the aqueous equilibrium [Al(H2O)6]³⁺ + C3H6NO2⁻ ⇌ [Al(C3H7NO2)(OH)(H2O)4]²⁺ + H2O, ligand, in any protonation state: β-alaninate
functional: ωB97M-V/SMD//B3LYP-D4 with 12 explicit outer waters plus a DLPNO-CCSD(T) correction found without them
remark: the same calculation in ωB97M-V/SMD missed its lab check; the method's mean absolute error on like measurements is 2.3 log units
lg K for complex formation at 25 °C: 5.4

the aqueous equilibrium [Co(H2O)6]²⁺ + C2H8N2 ⇌ [Co(C2H8N2)(H2O)4]²⁺ + 2 H2O, ligand, in any protonation state: ethylenediamine
functional: ωB97M-V/C-PCM//B3LYP-D4 with no outer waters
remark: the same calculation in ωB97M-V/SMD missed its lab check
lg K for complex formation at 25 °C: 14.4

the aqueous equilibrium [Ru(C2H3O2)(H2O)5]²⁺ + C2H3O2⁻ ⇌ [Ru(C2H3O2)2(H2O)4]⁺ + H2O, ligand, in any protonation state: acetate
functional: PBE0-D3(BJ)/SMD//B3LYP-D4 with 12 explicit outer waters
remark: the same calculation in ωB97M-V/SMD missed its lab check; the method's mean absolute error on like measurements is 2.2 log units; a structure keeps a stray imaginary mode
lg K for complex formation at 25 °C: 5.1

Cl⁻ coordination to aqueous [CoCl₂(H₂O)₄] forming [CoCl₃(H₂O)₃]⁻ with loss of H₂O
functional: ωB97M-V/SMD//B3LYP-D4 with 12 explicit outer waters
remark: this method missed its lab check; the method's mean absolute error on like measurements is 1.8 log units
lg K for complex formation at 25 °C: -3.2
standard reaction free energy ΔG° at 25 °C: 18.2 kJ mol⁻¹

the aqueous equilibrium [Ru(H2O)6]²⁺ + C3H2O4²⁻ ⇌ [Ru(C3H2O4)(H2O)4] + 2 H2O, ligand, in any protonation state: malonate
functional: ωB97M-V/SMD//B3LYP-D4 with 12 explicit outer waters
remark: this method missed its lab check; the method's mean absolute error on like measurements is 1.8 log units; a structure keeps a stray imaginary mode
lg K for complex formation at 25 °C: 8.3
standard reaction free energy ΔG° at 25 °C: -47.4 kJ mol⁻¹

aqueous equilibrium [ZrF6]²⁻ + F⁻ ⇌ [ZrF7]³⁻
functional: PBE0-D3(BJ)/SMD//B3LYP-D4 with no outer waters
remark: the same calculation in ωB97M-V/SMD missed its lab check; the method's mean absolute error on like measurements is 8.8 log units
lg K for complex formation at 25 °C: -3.7

aqueous equilibrium [TaF6]⁻ + F⁻ ⇌ [TaF7]²⁻
functional: ωB97M-V/C-PCM//B3LYP-D4 with no outer waters
remark: the same calculation in ωB97M-V/SMD missed its lab check
lg K for complex formation at 25 °C: 7.7

the aqueous equilibrium [Fe(H2O)6]³⁺ + C2H3N ⇌ [Fe(C2H3N)(H2O)5]³⁺ + H2O, ligand, in any protonation state: acetonitrile
functional: ωB97M-V/SMD//B3LYP-D4 with no outer waters
remark: this method missed its lab check; the method's mean absolute error on like measurements is 8.1 log units
lg K for complex formation at 25 °C: -1.7
standard reaction free energy ΔG° at 25 °C: 9.6 kJ mol⁻¹